Calculated properties

Formula; System; Theory; Remark; Mass-weighted displacement ΔQ between charge states +1 and 0 [amu^½ Å]; Largest single-atom relaxation between charge states +1 and 0 [Å]
Si; V_Si–In_Si complex, total spin moment of 0 μB in the +1 charge state and 1 μB in the 0 charge state; r²SCAN; it has rearranged away from the named sites; 0.45; 0.02